First-principles data

r2SCAN gives Y5Cu2Bi (I4/mcm) a nearest neighbours (Y–Cu) of 2.91 Å and a nearest neighbours (Y–Bi) of 3.26 Å.
r²SCAN+U predicts that Cs2CoF4 (I4/mmm) has a nearest neighbours (Co–F) of 2.00 Å and a nearest neighbours (Cs–F) of 3.01 Å.
r2SCAN predicts that BaY2TiN4 (Cmcm) has a nearest neighbours (Ti–N) of 1.87 Å, a nearest neighbours (Y–N) of 2.34 Å and a nearest neighbours (Ba–N) of 2.93 Å.
r2SCAN gives SrCu2BSe4 (I-42m) a nearest neighbours (B–Se) of 2.06 Å, a nearest neighbours (Cu–Se) of 2.48 Å and a nearest neighbours (Sr–Se) of 3.08 Å.
r²SCAN+rVV10 predicts that Ba6IrPd (C2/m) has a nearest neighbours (Ba–Ir) of 3.04 Å and a nearest neighbours (Ba–Pd) of 3.15 Å.
r²SCAN+rVV10 predicts that LiAgBr4 (C2/c) has a nearest neighbours (Ag–Br) of 2.47 Å and a nearest neighbours (Li–Br) of 2.57 Å.
r2SCAN predicts that RuPt2Al3 (P4/mmm) has a nearest neighbours (Ru–Al) of 2.58 Å and a nearest neighbours (Pt–Al) of 2.62 Å.
r2SCAN gives Ru2NbAl (P4/mmm) a nearest neighbours (Ru–Al) of 2.65 Å and a nearest neighbours (Ru–Nb) of 2.68 Å.
r2SCAN predicts that InF3 (Pnma) has a nearest neighbours (In–F) of 2.06 Å.
r²SCAN+rVV10 gives C4H8F4MoN2O4Zn (P3_121) a nearest neighbours (Zn–F) of 2.06 Å.
r²SCAN+U gives Rb5Pu3O12 (P-62m) a nearest neighbours (Pu–O) of 1.85 Å and a nearest neighbours (Rb–O) of 2.87 Å.
r2SCAN predicts that Ba2Pd6PtSb (C2/m) has a nearest neighbours (Pd–Sb) of 2.59 Å, a nearest neighbours (Pd–Pt) of 2.68 Å and a nearest neighbours (Ba–Pd) of 3.27 Å.